Computed values

Calculations on sulvanite Cu3NbTe4 (P-43m) with HSE06 yield a high-frequency relative permittivity of 8.42, an optical refractive index of 2.90, a linear birefringence of 0.000, an optical reflectivity at photon energies below E_g of 0.238 and an electronic dipole polarizability of 35.0 Å³ per formula unit.

Calculations on orthorhombic Rb2CdO2 (rubidium cadmium oxide) (Pbcn, No. 60) with HSE06 yield a high-frequency relative permittivity of 3.23, an optical refractive index of 1.80, a linear birefringence of 0.158, an optical reflectivity at photon energies below E_g of 0.081 and an electronic dipole polarizability of 10.8 Å³ per formula unit.

With r²SCAN and HSE06, we obtain for hexagonal Sm3NiAlS7 (samarium nickel aluminum sulfide) (P63, No. 173) a high-frequency relative permittivity of 6.38, a lattice contribution to the permittivity ε_latt of 8.21, an optical refractive index of 2.53, a linear birefringence of 0.027, an optical reflectivity at photon energies below E_g of 0.187 and an electronic dipole polarizability of 38.9 Å³ per formula unit.

With HSE06, we obtain for hexagonal BaMn(CO3)F2 (P63/m, No. 176) a high-frequency relative permittivity of 2.73, an optical refractive index of 1.65, a linear birefringence of 0.102, an optical reflectivity at photon energies below E_g of 0.061 and an electronic dipole polarizability of 9.02 Å³ per formula unit.

With HSE06, we obtain for rhombohedral SrLaAsS (R3m, No. 160) a high-frequency relative permittivity of 7.33, an optical refractive index of 2.71, a linear birefringence of 0.229, an optical reflectivity at photon energies below E_g of 0.212 and an electronic dipole polarizability of 18.6 Å³ per formula unit.

With HSE06, we obtain for orthorhombic CuMgCoO4 (copper magnesium cobalt oxide) (Imma, No. 74) a high-frequency relative permittivity of 6.12, an optical refractive index of 2.47, a linear birefringence of 0.229, an optical reflectivity at photon energies below E_g of 0.180 and an electronic dipole polarizability of 10.3 Å³ per formula unit.

With HSE06, we obtain for triclinic MgV4O10 (magnesium vanadium oxide) (P-1, No. 2) a high-frequency relative permittivity of 4.54, an optical refractive index of 2.13, a linear birefringence of 0.304, an optical reflectivity at photon energies below E_g of 0.130 and an electronic dipole polarizability of 23.5 Å³ per formula unit.

With r²SCAN, we obtain for monoclinic Y2Au5F21 (yttrium gold fluoride) (P2/c, No. 13) (remark: has imaginary modes) a high-frequency relative permittivity of 2.66, a lattice contribution to the permittivity ε_latt of 3.04, an optical refractive index of 1.63, a linear birefringence of 0.077, an optical reflectivity at photon energies below E_g of 0.057 and an electronic dipole polarizability of 36.1 Å³ per formula unit.

Calculations on orthorhombic Pb2Sb2O7 (Ima2, No. 46) with HSE06 yield a high-frequency relative permittivity of 4.70, an optical refractive index of 2.17, a linear birefringence of 0.021, an optical reflectivity at photon energies below E_g of 0.136 and an electronic dipole polarizability of 20.5 Å³ per formula unit.

With r²SCAN, we obtain for monoclinic KNdPdO3 (potassium neodymium palladium oxide) (C2/m, No. 12) a high-frequency relative permittivity of 5.10, a lattice contribution to the permittivity ε_latt of 7.80, an optical refractive index of 2.26, a linear birefringence of 0.523, an optical reflectivity at photon energies below E_g of 0.149 and an electronic dipole polarizability of 12.9 Å³ per formula unit.

Calculations on WMoS4 (Cmm2) with r²SCAN and r²SCAN+rVV10 yield a high-frequency relative permittivity of 10.9, a lattice contribution to the permittivity ε_latt of 0.07, an optical refractive index of 3.31, a linear birefringence of 1.420, an optical reflectivity at photon energies below E_g of 0.287 and an electronic dipole polarizability of 20.2 Å³ per formula unit.

With r²SCAN+U and HSE06, we obtain for orthorhombic NiInGaO4 (nickel indium gallium oxide) (Imma, No. 74) a high-frequency relative permittivity of 4.02, a lattice contribution to the permittivity ε_latt of 5.52, an optical refractive index of 2.00, a linear birefringence of 0.034, an optical reflectivity at photon energies below E_g of 0.112 and an electronic dipole polarizability of 9.41 Å³ per formula unit.

With HSE06, we obtain for SrRuO3 (P21/m) a high-frequency relative permittivity of 5.01, an optical refractive index of 2.24, a linear birefringence of 0.437, an optical reflectivity at photon energies below E_g of 0.146 and an electronic dipole polarizability of 8.93 Å³ per formula unit.

Calculations on cubic Y3Sb5O12 (I-43m, No. 217) with r²SCAN yield a high-frequency relative permittivity of 4.61, a lattice contribution to the permittivity ε_latt of 13.4, an optical refractive index of 2.15, a linear birefringence of 0.000, an optical reflectivity at photon energies below E_g of 0.133 and an electronic dipole polarizability of 40.9 Å³ per formula unit.

With r²SCAN, we obtain for CsNa2Be6(BO3)5 (C2) a high-frequency relative permittivity of 2.41, a lattice contribution to the permittivity ε_latt of 3.54, an optical refractive index of 1.55, a linear birefringence of 0.045, an optical reflectivity at photon energies below E_g of 0.047 and an electronic dipole polarizability of 24.8 Å³ per formula unit.

With HSE06, we obtain for rhombohedral K2PbCr2O8 (potassium lead chromium oxide) (R-3m, No. 166) a high-frequency relative permittivity of 3.48, an optical refractive index of 1.87, a linear birefringence of 0.207, an optical reflectivity at photon energies below E_g of 0.091 and an electronic dipole polarizability of 21.1 Å³ per formula unit.

Calculations on rhombohedral Zn4TeSe3 (R3m, No. 160) with r²SCAN and r²SCAN+rVV10 yield a high-frequency relative permittivity of 6.83, a lattice contribution to the permittivity ε_latt of 2.93, an optical refractive index of 2.61, a linear birefringence of 0.006, an optical reflectivity at photon energies below E_g of 0.199 and an electronic dipole polarizability of 30.0 Å³ per formula unit.

With r²SCAN, we obtain for monoclinic Y7ScO12 (yttrium scandium oxide) (C2/c, No. 15) a high-frequency relative permittivity of 3.82, a lattice contribution to the permittivity ε_latt of 9.71, an optical refractive index of 1.95, a linear birefringence of 0.004, an optical reflectivity at photon energies below E_g of 0.104 and an electronic dipole polarizability of 33.6 Å³ per formula unit.

With PBEsol+U, we obtain for orthorhombic Sr2RuO5 (strontium ruthenium oxide) (Pnma, No. 62) (remark: has imaginary modes) a high-frequency relative permittivity of 10.5, an optical refractive index of 3.25, a linear birefringence of 0.254, an optical reflectivity at photon energies below E_g of 0.280, an electronic dipole polarizability of 18.9 Å³ per formula unit and a largest ω_LO among the polar modes of 740 cm^-1.

With r²SCAN, we obtain for Zr2O(PO4)2 (Cmce) a high-frequency relative permittivity of 3.30, a lattice contribution to the permittivity ε_latt of 7.66, an optical refractive index of 1.82, a linear birefringence of 0.149, an optical reflectivity at photon energies below E_g of 0.084 and an electronic dipole polarizability of 17.9 Å³ per formula unit.

In experiments on Mg2SiO4 (forsterite, Pnma), the size of the birefringence is 0.035 (at 589 nm, gamma minus alpha). In experiments on Mg2SiO4 (olivine), the refractive index is 1.651 (at 589 nm, mean index). With r²SCAN, we obtain for tetragonal Mg2SiO4 (I-42d, No. 122) a high-frequency relative permittivity of 2.66, a lattice contribution to the permittivity ε_latt of 6.56, an optical refractive index of 1.63, a linear birefringence of 0.010, an optical reflectivity at photon energies below E_g of 0.058 and an electronic dipole polarizability of 6.59 Å³ per formula unit.

With HSE06, we obtain for LaZnSbO (P4/nmm) a high-frequency relative permittivity of 9.65, an optical refractive index of 3.11, a linear birefringence of 0.476, an optical reflectivity at photon energies below E_g of 0.263 and an electronic dipole polarizability of 15.2 Å³ per formula unit.

With HSE06, we obtain for orthorhombic Ba5(BO3)3Br (C2221, No. 20) a high-frequency relative permittivity of 3.05, an optical refractive index of 1.75, a linear birefringence of 0.017, an optical reflectivity at photon energies below E_g of 0.074 and an electronic dipole polarizability of 30.6 Å³ per formula unit.

Calculations on monoclinic Sc4N2S3 (C2/m, No. 12) with r²SCAN yield a high-frequency relative permittivity of 6.93, a lattice contribution to the permittivity ε_latt of 10.6, an optical refractive index of 2.63, a linear birefringence of 0.105, an optical reflectivity at photon energies below E_g of 0.202 and an electronic dipole polarizability of 24.9 Å³ per formula unit.

With HSE06, we obtain for Zn2PdO4 (Imma) a high-frequency relative permittivity of 5.49, an optical refractive index of 2.34, a linear birefringence of 0.417, an optical reflectivity at photon energies below E_g of 0.161 and an electronic dipole polarizability of 11.0 Å³ per formula unit.

Calculations on ZnIn2SnP4 (I-42m) with r²SCAN yield a high-frequency relative permittivity of 10.1, a lattice contribution to the permittivity ε_latt of 2.67, an optical refractive index of 3.19, a linear birefringence of 0.004, an optical reflectivity at photon energies below E_g of 0.273 and an electronic dipole polarizability of 34.7 Å³ per formula unit.

With r²SCAN and HSE06, we obtain for rhombohedral YMg2Cr3S8 (yttrium magnesium chromium sulfide) (R-3m, No. 166) a high-frequency relative permittivity of 6.11, a lattice contribution to the permittivity ε_latt of 4.27, an optical refractive index of 2.47, a linear birefringence of 0.139, an optical reflectivity at photon energies below E_g of 0.180 and an electronic dipole polarizability of 42.6 Å³ per formula unit.

Calculations on monoclinic C3H3CsN2O3S (P21/c, No. 14) with HSE06 yield a high-frequency relative permittivity of 2.51, an optical refractive index of 1.58, a linear birefringence of 0.069, an optical reflectivity at photon energies below E_g of 0.051 and an electronic dipole polarizability of 13.5 Å³ per formula unit.

Calculations on thiospinel MgCr2S4 with r²SCAN and PBEsol+U yield a high-frequency relative permittivity of 8.20, a lattice contribution to the permittivity ε_latt of 3.07, an optical refractive index of 2.86, a linear birefringence of 0.000, an optical reflectivity at photon energies below E_g of 0.233 and an electronic dipole polarizability of 22.2 Å³ per formula unit.

With HSE06, we obtain for Cu3WO6 (Pa-3) a high-frequency relative permittivity of 4.48, an optical refractive index of 2.12, a linear birefringence of 0.000, an optical reflectivity at photon energies below E_g of 0.128 and an electronic dipole polarizability of 15.0 Å³ per formula unit.

Calculations on monoclinic BaAg2NiF6 (barium silver nickel fluoride) (P21/c, No. 14) with HSE06 yield a high-frequency relative permittivity of 2.59, an optical refractive index of 1.61, a linear birefringence of 0.023, an optical reflectivity at photon energies below E_g of 0.054 and an electronic dipole polarizability of 12.6 Å³ per formula unit.

Calculations on rhombohedral CdZnSeS (R3m, No. 160) with HSE06 yield a high-frequency relative permittivity of 5.71, an optical refractive index of 2.39, a linear birefringence of 0.033, an optical reflectivity at photon energies below E_g of 0.168 and an electronic dipole polarizability of 14.0 Å³ per formula unit.